Calculated properties

La2In2Ge2O [I4/mmm] by DFT (PBEsol) -> elastic stiffness constant C33 158.2 GPa, elastic stiffness constant C44 24.22 GPa, Voigt-Reuss-Hill Poisson ratio ν_VRH 0.272, polycrystalline P-wave velocity 4.108 km/s, polycrystalline transverse sound velocity 2.298 km/s, Debye temperature ΘD from the average sound velocity 267.6 K
IrCo6Pt [P-6m2] by r2SCAN+rVV10 -> formation energy -0.06 eV atom⁻¹
monoclinic CoZr2Ge [P21/m] by PET-OMat-S (machine-learned potential) -> formation energy -0.62 eV atom⁻¹
B2 FeCo, ε_biax = +4.5% in the (110) plane by DFT (LDA) -> net magnetization 2.20 μ_B/atom [experiment: unstrained FeCo (CsCl type (B2), Pm-3m): saturation moment per atom 2.35 μB (atomically ordered)]
CrRu4 [I4/m] by MACE-MPA-0 (machine-learned potential) (remark: without LO-TO splitting) -> ω_max(Γ) 187 1/cm
trigonal ordered Hf0.5Ti0.5As0.5Sb0.5 [P3m1], P3m1 ordering, 12% unlike pairs by PET-OMAD-S (machine-learned potential) -> formation energy -0.74 eV atom⁻¹
orthorhombic Bi4Cu2Ba [Cmmm], ε_biax = +0.8% in the (010) plane by rev-vdW-DF2 -> volume 28.4 Å^3/atom
tetragonal FeTiN [P4/nmm], +−+− spin arrangement by hybrid DFT (HSE06) -> calculated Eg 0.00 eV